{"formula": "CoCsCl3", "sg": "Pm-3m", "case": "kelvin: 1200", "xc": "PBEsol+DMFT on the frontier bands at 1200 K, paramagnetic", "PM-phase bandgap Eg with the frontier bands treated in DMFT [eV]": 2.6, "screened local moment along a single axis in paramagnetic frontier-band DMFT [μB]": 3, "instantaneous local magnetic moment along one axis from DMFT on the frontier bands [μB]": 2.98}